Simulation summary

When As at the S position (next to 3 Ta) in MoTaS4 (No. 187) (1 of 16 replaced) is calculated with SevenNet-0 (machine-learned potential) (remark: doubtful: it includes the strain energy of another functional's geometry), the substitution energy is 1.4 eV.